Zr2SeS3 [C2/m], Nb on Zr's site, site 4i at 0.25 0 0.12; r2SCAN+rVV10 with HSE06 band edges; unpaired electrons (charge +1): 0.00; unpaired electrons (charge 0): 1; unpaired electrons (charge -1): 2
triclinic RbSbS₂ [P1̄, No. 2], Cr substituting for Sb, Wyckoff site 2i, x = 0.28, y = 0.99, z = 0.59; r2SCAN+rVV10 with HSE06 band edges (remark: further charges may be stable); unpaired electrons (charge +1): 2; unpaired electrons (charge 0): 3; unpaired electrons (charge -1): 4
tetragonal strontium lanthanum gallate [I4mm, No. 107], Sr vacancy; r2SCAN with HSE06 band edges (remark: further charges may be stable); unpaired electrons (charge +1): 1; unpaired electrons (charge -1): 1; unpaired electrons (charge -2): 0.00
triclinic gold scandium oxide Au₃ScO₆ [P1̄, No. 2], Au on the Sc site; r2SCAN with HSE06 band edges; unpaired electrons (charge +1): 1; unpaired electrons (charge -1): 1; unpaired electrons (charge -2): 0.00
Cu2Al2Te3Se [C2], Si on Al's site; r2SCAN+rVV10 with HSE06 band edges; unpaired electrons (charge +1): 0.00; unpaired electrons (charge 0): 1; unpaired electrons (charge -1): 0.00
clinobarylite (Be₂BaSi₂O₇), Be on the Si site; r2SCAN with HSE06 band edges (remark: further charges may be stable); unpaired electrons (charge 0): 0.00; unpaired electrons (charge -1): 1; unpaired electrons (charge -2): 0.00
chalcopyrite CuGaS2 [I-42d], Ga on S's site; r2SCAN with HSE06 band edges; unpaired electrons (charge +1): 0.00; unpaired electrons (charge 0): 1; unpaired electrons (charge -1): 0.00
orthorhombic strontium magnesium bismuth antimonide Sr₂MgBiSb [Cmc2₁, No. 36], O substituting for Bi; r2SCAN+rVV10 with HSE06 band edges; unpaired electrons (charge +1): 0.00; unpaired electrons (charge 0): 1; unpaired electrons (charge -1): 0.00
Ba3ZnPtO6 [R-3c], Pt vacancy; r2SCAN with HSE06 band edges (remark: further charges may be stable); unpaired electrons (charge +2): 0.00; unpaired electrons (charge 0): 0.00; unpaired electrons (charge -3): 1; unpaired electrons (charge -4): 0.00
triclinic In₂ZnTe₃Se [P1, No. 1], In vacancy, Wyck. 1a, frac. coords. 0.48 0.52 1.0; r2SCAN+rVV10 with HSE06 band edges; unpaired electrons (charge +1): 0.00; unpaired electrons (charge -2): 1; unpaired electrons (charge -3): 0.00
tetragonal zirconia, interstitial Co; r2SCAN with HSE06 band edges (remark: further charges may be stable); unpaired electrons (charge +4): 1; unpaired electrons (charge +3): 0.00; unpaired electrons (charge +2): 3; unpaired electrons (charge +1): 2; unpaired electrons (charge 0): 1; unpaired electrons (charge -1): 0.00
zinc-blende GeSi [F4̄3m, No. 216], W substituting for Ge; r2SCAN with HSE06 band edges (remark: further charges may be stable); unpaired electrons (charge 0): 2; unpaired electrons (charge -1): 1; unpaired electrons (charge -2): 0.00
GaAl3N4 [Cm], Fe on Ga's site; r2SCAN with HSE06 band edges; unpaired electrons (charge +2): 3; unpaired electrons (charge +1): 4; unpaired electrons (charge 0): 5; unpaired electrons (charge -1): 4
tetragonal silver cadmium aluminum sulfide AgCd₂AlS₄ [I4̄2m, No. 121], Ag vacancy; r2SCAN with HSE06 band edges (remark: further charges may be stable); unpaired electrons (charge +1): 0.00; unpaired electrons (charge 0): 1; unpaired electrons (charge -1): 0.00
hexagonal CuY₃GeSe₇ [P6₃, No. 173], Sb substituting for Ge; r2SCAN with HSE06 band edges; unpaired electrons (charge +1): 0.00; unpaired electrons (charge 0): 1; unpaired electrons (charge -1): 0.00
rhombohedral Zn₃Cu₆As₄S₁₂ [R3, No. 146], F substituting for S, 9b site (0.11, 0.36, 0.74); r2SCAN with HSE06 band edges (remark: further charges may be stable); unpaired electrons (charge 0): 1; unpaired electrons (charge -1): 0.00; unpaired electrons (charge -3): 0.00
monoclinic GaSr₂SiP [P2₁/m, No. 11], Cr substituting for Ga; r2SCAN+rVV10 with HSE06 band edges; unpaired electrons (charge 0): 3; unpaired electrons (charge -1): 4
stannite silver zinc tin sulfide, Zn on the Sn site; r2SCAN with HSE06 band edges; unpaired electrons (charge 0): 0.00; unpaired electrons (charge -1): 1; unpaired electrons (charge -2): 0.00
monoclinic Ta₂O₉Te₂ [P2₁/c, No. 14], Sb substituting for Te, reduced coordinates (0.13, 0.64, 0.82), position 4e; r2SCAN with HSE06 band edges; unpaired electrons (charge +1): 0.00; unpaired electrons (charge 0): 1; unpaired electrons (charge -1): 0.00
orthorhombic La₄SiO₈ [Pnma, No. 62], Zr substituting for La, Wyckoff site 4c, atomic coordinates 0.01, 0.25, 0.01; r2SCAN with HSE06 band edges; unpaired electrons (charge +1): 0.00; unpaired electrons (charge 0): 1; unpaired electrons (charge -1): 2; unpaired electrons (charge -2): 1; unpaired electrons (charge -3): 0.00
Ba3SrZn2W2O12 [R3m], K on Ba's site, site 3a at 0 0 0.25; r2SCAN with HSE06 band edges; unpaired electrons (charge +1): 0.00; unpaired electrons (charge 0): 1; unpaired electrons (charge -1): 0.00
monoclinic gallium oxide, interstitial As; r2SCAN with HSE06 band edges (remark: further charges may be stable); unpaired electrons (charge +5): 0.00; unpaired electrons (charge +3): 0.00; unpaired electrons (charge +1): 0.00; unpaired electrons (charge 0): 1
triclinic ZrCaGeO₅ [P1̄, No. 2], Ge on the Zr site, Wyck. 1a, frac. coords. 0 0 0; r2SCAN with HSE06 band edges (remark: further charges may be stable); unpaired electrons (charge +1): 1; unpaired electrons (charge 0): 0.00
BaSb2F12 [P-1], La on Ba's site; r2SCAN+rVV10 with HSE06 band edges; unpaired electrons (charge +1): 0.00; unpaired electrons (charge 0): 1; unpaired electrons (charge -1): 0.00